First-principles data

Compound	Space group	Case	Theory	Remark	Result
monoclinic Ca2In2O5	C2/c, monoclinic	-	PBEsol	-	computed E_gap 1.07 eV
TaGa3	I4/mmm	+1% biaxial strain in the (001) plane	PBEsol	-	out-of-plane strain normal to (001) -0.518 %
orthorhombic RbNiRhF6	Imma, orthorhombic	-	PBE+U	-	ΔHf -2.35 eV/atom
hexagonal Ta2W3CN4	P-6m2, hexagonal	-	PBEsol	-	lowest optical-branch frequency at the BZ center (negative for an imaginary mode) 70.68 cm⁻¹
tetragonal HfZrN2	P4mm, tetragonal	-	PBE	-	density of states within about 0.4 eV of the Fermi energy 0.300 states/eV per atom
SrMnPbBi	I4/mmm	-	LDA	not the ground state	magnetic moment per atom 0.88 μB per atom
21R-SiC	R3m	+1.5% uniaxial strain along [1-100]	PBEsol	-	average strain perpendicular to the loading direction -0.220 %
CdCl2-type NiCl2	R-3m	-1% biaxial strain in the (0001) plane	PBE+D3(BJ)	-	lowest optical-branch frequency at the BZ center (negative for an imaginary mode) 169.6 cm⁻¹
orthorhombic InGaAl3P5	Imm2, orthorhombic	+2.4% biaxial strain in (010), no Poisson relaxation	PBE+D4	-	electron band mass 0.38 m_0
hexagonal Na2ThF6	P-62m, hexagonal	-	SevenNet-0 (machine-learned potential)	-	C44 22.20 GPa; polycrystalline Poisson's ratio ν (Hill average) 0.319; longitudinal wave speed cL in a polycrystal 3.820 km s⁻¹; S-wave velocity of the polycrystalline material 1.970 km s⁻¹; Debye temperature from elastic wave velocities 275.0 K
InAlSe3	Cm	-	HSEsol	-	computed E_gap 1.04 eV
monoclinic CdHgW2O8	P2, monoclinic	-	PBE0@PBE	-	computed direct gap Eg,dir 4.852 eV
trigonal Cu2ScGaO4	P-31m, trigonal	-	PBE	-	volume per atom 12.2 Å³/atom
trigonal Cu2AlGaO4	P312, trigonal	-	SevenNet-l3i5 (machine-learned potential)	-	ΔHf -1.70 eV/atom
Pb2ZrTiO6	I4/m	-1% biaxial strain in the (110) plane	PET-OMat-S (machine-learned potential)	-	strain energy 2.660 meV atom⁻¹; mean in-plane normal stress in the tension-positive convention -3.233 GPa
spinel ZnCr2S4	Fd-3m	-0.5% uniaxial strain along [001]	PET-OMat-S (machine-learned potential)	-	lowest optical-branch frequency at the BZ center (negative for an imaginary mode) 114.8 cm⁻¹
monoclinic W3MoS6Te2	Pm, monoclinic	-	optB88-vdW	-	electron band mass 0.66 m_0
PbGe5	C2/m	+3% uniaxial strain along [100], other dimensions held	WC	-	computed E_gap 0.00 eV
rhombohedral Hf4WC5	R-3m, rhombohedral	uniaxially strained by +1.6% along [0001]	PBEsol	-	volume per atom 11.8 Å³/atom
hexagonal Mn2AsP2	P63/mmc, hexagonal	-	LDA	doubtful: it includes the strain energy of another functional's geometry	ΔHf -0.19 eV/atom
trigonal CdHgSTe	P3m1, trigonal	biaxially strained by +1.6% in the (0001) plane	Stillinger-Weber (force field)	without LO-TO splitting	ω_max(Γ) 319 cm⁻¹
ScAlN2	P4/mmm	at 9 GPa	PET-MAD-S 1.6 (machine-learned potential)	-	volume per atom 9.6 Å³/atom
tetragonal SnGeC14	P-4m2, tetragonal	-	GFN1-xTB (tight binding)	-	computed direct gap Eg,dir 3.692 eV
hexagonal Cr2PAs	P-6m2, hexagonal	-	optB88-vdW	-	magnetic moment per atom 1.13 μB per atom